When the CaTl$_2$I$_4$(100) surface [C2/m, #12] (thickness t = 13.0 Å) is calculated with hybrid DFT (HSE06) (remark: doubtful: the cells may differ in a second way, such as a distortion that only some of them made, so their differences needn't come from the stated change), the ionization energy is 6.37 eV.

When the fluorite-type uranium dinitride(111) surface (thickness t = 12.1 Å) is calculated with rSCAN, the ionization energy is 5.69 eV.

When a sheet of SnSSe is calculated with hybrid DFT (HSE06), the ionization energy is 6.74 eV.

We ran HSE06+D3(BJ) on a 2D sheet of TaWReS$_6$ [Cm, #8] (layer count 3) (remark: doubtful) and found that its ionization energy is 5.57 eV.

We ran DFT (LDA) on the KLi$_2$SbSe$_4$(100) surface [I$\bar{4}$2m, #121] (thickness t = 3.5 Å) and found that its ionization energy is 5.69 eV.

We ran HSE06+D3 on a 2D sheet of SnPt$_2$Se$_6$ [P$\bar{3}$1m, #162] (1L nanosheet) and found that its ionization energy is 6.33 eV.

We ran DFT (r2SCAN) on the (11-20) surface of CsO3Br [R3m] (9.7 Å film) and found that its ionization energy is 6.87 eV.

When the barium tellurate(001) surface [P2$_1$/c, #14] (thickness t = 13.5 Å) is calculated with DFT (PBEsol), the ionization energy is 5.41 eV.

When the (11-20) surface of MgCrF6 [P312] (12.0 Å film) is calculated with hybrid DFT (HSE06) (remark: doubtful: this k-mesh is coarse for a metal), the ionization energy is 9.45 eV.

When the (11-20) surface of CdIn4P4Se [R3m] (4.2 Å film) is calculated with hybrid DFT (HSE06), the ionization energy is 5.86 eV.

When the Rb$_2$TiBr$_4$I$_2$(010) surface [C2/m, #12] (thickness t = 15.0 Å) is calculated with DFT (r2SCAN), the ionization energy is 6.33 eV.

We ran hybrid DFT (HSE06) on the Ba$_2$H$_3$I(11$\bar{2}$0) surface [P$\bar{3}$m1, #164] (thickness t = 6.7 Å) and found that its ionization energy is 4.36 eV.

When the (001) surface of Sr2CrN3 [P-1] (18.1 Å film) is calculated with DFT (PBEsol), the ionization energy is 3.36 eV.

We ran r2SCAN+rVV10 on the K$_4$ZnSb$_2$(11$\bar{2}$0) surface [R$\bar{3}$m, #166] (thickness t = 8.9 Å) and found that its ionization energy is 3.13 eV.

When the (100) surface of In3PAs2 [Imm2] (4.3 Å film) is calculated with hybrid DFT (HSE06), the ionization energy is 5.60 eV.

When the ScAgF$_4$(110) surface [P2$_1$/c, #14] (thickness t = 9.7 Å) is calculated with DFT (r2SCAN), the ionization energy is 6.83 eV.

We ran optB88-vdW on the tantalum(IV) oxide(010) surface [P2$_1$/c, #14] (thickness t = 7.2 Å) and found that its ionization energy is 4.57 eV.

When a 2D sheet of Hf$_4$ZrS$_5$Se$_5$ [Cm, #8] (layer count 2) is calculated with r2SCAN+rVV10 (remark: doubtful), the ionization energy is 6.04 eV.

When the (100) surface of Fr2HgF2Cl2 [I4/mmm] (9.9 Å film) is calculated with r2SCAN+D3(BJ)-ATM, the ionization energy is 5.64 eV.

When the Rb$_2$LiVS$_4$(010) surface [Fddd, #70] (thickness t = 13.0 Å) is calculated with DFT (r2SCAN), the ionization energy is 5.27 eV.

When the Li$_2$BaSrBi$_2$(11$\bar{2}$0) surface [P$\bar{3}$m1, #164] (thickness t = 7.4 Å) is calculated with DFT (LDA), the ionization energy is 3.29 eV.

When the lutetium sesquioxide(0001) surface [R$\bar{3}$c, #167] (thickness t = 4.9 Å) is calculated with DFT (PBEsol), the ionization energy is 3.40 eV.

When the CsScS$_2$(11$\bar{2}$0) surface [R3m, #160] (thickness t = 5.7 Å) is calculated with MGGAC, the ionization energy is 4.18 eV.

When the (010) surface of FrLi2As [Pmmn] (7.0 Å film) is calculated with HISS, the ionization energy is 3.05 eV.